Li₄Sc₂Si₂O₉ (P1), wavelength: 1064 by at 1064 nm, r²SCAN carried to HSE06's gap by Miller's rule => maximum phase-matched d_eff at 1064 nm 1.54 pm/V, squared phase-matched non-linear coefficient over refractive index cubed at 1064 nm 0.54 pm²/V², powder SHG coefficient at 1064 nm 1.46 pm/V, largest second-harmonic d coefficient for all-parallel polarisations at a fundamental wavelength of 1064 nm 2.14 pm/V
LiBH₄ (Cc), wavelength: 1064 by at 1064 nm, r²SCAN carried to HSE06's gap by Miller's rule => maximum phase-matched d_eff at 1064 nm 0.00 pm/V, squared phase-matched non-linear coefficient over refractive index cubed at 1064 nm 0.00 pm²/V², powder SHG coefficient at 1064 nm 0.30 pm/V, largest second-harmonic d coefficient for all-parallel polarisations at a fundamental wavelength of 1064 nm 0.64 pm/V